Simulation summary

PET-OMat-S (machine-learned potential) gives TaRhRuCu intermetallic (space group No. 216) (remark: without LO-TO splitting) a top optical phonon of 192 cm⁻¹.
PBEsol gives Cd₆Te₅Se (space group No. 8) (+2.25% biaxial strain in the (010) plane) a theoretical band gap of 0.27 eV.
HISS predicts that the lithium cobalt tin oxide Li₂CoSnO₄ (space group No. 10) has a theoretical band gap of 4.60 eV.
r²SCAN predicts that the scandium aluminum nitride Sc₂AlN₃ (space group No. 164) (+1.6% biaxial strain in the (0001) plane) (remark: without LO-TO splitting) has a top optical phonon of 698 cm⁻¹.
optB88-vdW predicts that TiMnAlGa intermetallic (space group No. 139) has a net moment of 0.58 μB per atom.
MACE-MPA-0 (machine-learned potential) gives V₃Ir₅ intermetallic (space group No. 38) a lowest optical phonon at the zone centre (negative if imaginary) of 88.35 cm⁻¹.
HSE06 gives the barium palladium arsenide Ba₃PdAs₄ (space group No. 71) a volume of 30.5 Å³ per atom.
PBEsol gives CoNiGe4 (space group R-3m) (at 2.5 GPa) (remark: without LO-TO splitting) a top optical phonon of 255 cm⁻¹.
B3LYP gives Ba3SrGe2Se8 (space group Pm) a theoretical band gap of 2.80 eV.
N12 predicts that the beryllium osmium germanide BeOsGe (space group No. 107) has a theoretical band gap of 0.35 eV.
MS-B86bl gives Cs₂K₂OCl₂ (space group No. 139) (remark: doubtful) a hole mass (harmonic mean over directions) of 2.054 m_e.
r²SCAN predicts that HfAuZn intermetallic (space group No. 187) has a resistivity from phonons at 300 K (in the basal plane) of 54.03 μΩ cm, a resistivity from phonons at 300 K (along c) of 25.20 μΩ cm, an electron-phonon coupling constant λ of 0.987 and an electrons' mean free path at 300 K of 3.251 nm.